Simulation summary

Ti6Mn3Tl2In (Cmmm, orthorhombic)
functional: r2SCAN
average distance d_avg from Tl to the 12 nearest atoms: 3.024 Å